DFT results

[r²SCAN with HSE06's shift] non-crystalline 38.2In2O3-24.4Ga2O3-37.4SnO2 (mol%) (remark: a learned potential made the glass): refractive index at 633 nm = 2.060
[r²SCAN with HSE06's shift] amorphous Nb48La45Si7 oxide (remark: a learned potential made the glass): calculated Tauc gap = 4.70 eV, refractive index at 633 nm = 2.051
[r²SCAN+rVV10] non-crystalline Si0.95Zr0.05O0.428N1.048 (remark: a learned potential made the glass): density = 3.084 g/cm³, Young's modulus = 202 GPa, mean coordination of the cations = 4.10, mean bond length = 1.749 Å, formation energy = -1.57 eV/atom
[r2SCAN meta-GGA] non-crystalline 77.3SiO2-18.4Al2O3-4.3Y2O3 (mol%) (remark: a learned potential made the glass): formation energy = -3.019 eV/atom
[r2SCAN meta-GGA] non-crystalline 54In2O3-30Ga2O3-16Al2O3 (mol%) (remark: a learned potential made the glass): static dielectric constant = 14.3
[r2SCAN meta-GGA] a-Co39Ni29Nb20W12 (remark: a learned potential made the glass): density = 10.50 g/cm³, mean coordination = 12.4, mean bond length = 2.632 Å, formation energy = 0.0711 eV/atom
[r²SCAN with HSE06's shift] non-crystalline 67ZnO-33SnO2 (mol%) (remark: a learned potential made the glass): refractive index at 633 nm = 2.073
[r²SCAN with HSE06's shift] non-crystalline 49.5Nb2O5-33.9Ta2O5-16.5SiO2 (mol%) (remark: a learned potential made the glass): calculated Tauc gap = 4.32 eV, refractive index at 633 nm = 2.063
[r2SCAN meta-GGA] non-crystalline Zr0.85Hf0.15O1.15N0.567 (remark: a learned potential made the glass): static dielectric constant = 27.0
[r²SCAN with HSE06's shift] non-crystalline SiO0.27N1.153 (remark: a learned potential made the glass): calculated Tauc gap = 4.62 eV, refractive index at 633 nm = 1.961
[r²SCAN with HSE06's shift] non-crystalline 71SnO2-29SiO2 (mol%) (remark: a learned potential made the glass): refractive index at 633 nm = 1.881
[r²SCAN+rVV10] non-crystalline 83.5Ta2O5-16.5ZnO (mol%) (remark: a learned potential made the glass): density = 7.561 g/cm³, Young's modulus = 97.4 GPa, mean coordination of the cations = 5.58, mean bond length = 1.964 Å, formation energy = -2.95 eV/atom
[r2SCAN meta-GGA] non-crystalline Si0.77Ca0.23O0.674N0.73 (remark: a learned potential made the glass): static dielectric constant = 8.94
[r²SCAN with HSE06's shift] non-crystalline 76ZrO2-12HfO2-12TiO2 (mol%) (remark: a learned potential made the glass): calculated Tauc gap = 4.59 eV, refractive index at 633 nm = 2.191
[r²SCAN+rVV10] non-crystalline Ge20As30Te50 (remark: a learned potential made the glass): density = 5.283 g/cm³, Young's modulus = 23.1 GPa, mean coordination = 2.73, mean bond length = 2.609 Å, formation energy = 0.0764 eV/atom
[r2SCAN meta-GGA] non-crystalline 55.1HfO2-23.9Al2O3-21Ta2O5 (mol%) (remark: a learned potential made the glass): static dielectric constant = 16.5
[r²SCAN+rVV10] amorphous Al63Hf37 oxynitride with 41% N (remark: a learned potential made the glass): density = 6.121 g/cm³, Young's modulus = 173 GPa, mean coordination of the cations = 4.90, mean bond length = 1.975 Å, formation energy = -2.56 eV/atom
[r²SCAN+rVV10] non-crystalline 58.7Al2O3-20.6SiO2-20.6TiO2 (mol%) (remark: a learned potential made the glass): density = 3.125 g/cm³, Young's modulus = 131 GPa, mean coordination of the cations = 4.61, mean bond length = 1.807 Å, formation energy = -3.18 eV/atom
[r²SCAN with HSE06's shift] amorphous Zn36In31Ga22Si11 oxide (remark: a learned potential made the glass): refractive index at 633 nm = 1.955
[r2SCAN meta-GGA] non-crystalline Ge25Se39Te36 (remark: a learned potential made the glass): static dielectric constant = 13.7
[r2SCAN meta-GGA] non-crystalline 76.9ZnO-20.5SnO2-2.6In2O3 (mol%) (remark: a learned potential made the glass): static dielectric constant = 13.8
[a learned potential] amorphous Sb11Ge5Te84: density = 5.856 g/cm³, number density = 28.39 atoms/nm³, mean coordination = 2.793
[r²SCAN with HSE06's shift] amorphous Ge31As26P12Se31 (remark: a learned potential made the glass; this method failed a lab check: Tauc gap, between like materials): calculated Tauc gap = 0.856 eV
[r²SCAN with HSE06's shift] non-crystalline 36.2La2O3-46.2HfO2-17.7Al2O3 (mol%) (remark: a learned potential made the glass): calculated Tauc gap = 5.56 eV, refractive index at 633 nm = 1.990
[r²SCAN with HSE06's shift] non-crystalline Ge8Se71S21 (remark: a learned potential made the glass): refractive index at 1550 nm = 2.470
[r2SCAN meta-GGA] amorphous Al61Mg23Ca16 oxynitride with 47% N (remark: a learned potential made the glass): static dielectric constant = 10.5
[r2SCAN meta-GGA] amorphous Hf46Al26La15Zr13 oxide (remark: a learned potential made the glass): static dielectric constant = 18.1
[r2SCAN meta-GGA] non-crystalline Hf0.7Al0.22Zr0.08O1.15N0.493 (remark: a learned potential made the glass): static dielectric constant = 20.5
[r²SCAN with HSE06's shift] non-crystalline Ge25In20Se55 (remark: a learned potential made the glass; this method failed a lab check: Tauc gap, between like materials): calculated Tauc gap = 1.03 eV
[r²SCAN+rVV10] amorphous Hf82Ta18 oxide (remark: a learned potential made the glass): density = 9.225 g/cm³, Young's modulus = 137 GPa, mean coordination of the cations = 6.34, mean bond length = 2.087 Å, formation energy = -3.58 eV/atom
[r²SCAN+rVV10] non-crystalline 30.4Al2O3-29.6B2O3-40SiO2 (mol%) (remark: a learned potential made the glass): density = 2.388 g/cm³, Young's modulus = 64.5 GPa, mean coordination of the cations = 3.75, mean bond length = 1.621 Å, formation energy = -2.85 eV/atom
[r²SCAN+rVV10] non-crystalline 34.2Ta2O5-33.6TiO2-32.2HfO2 (mol%) (remark: a learned potential made the glass): density = 7.267 g/cm³, Young's modulus = 109 GPa, mean coordination of the cations = 5.85, mean bond length = 1.997 Å, formation energy = -3.24 eV/atom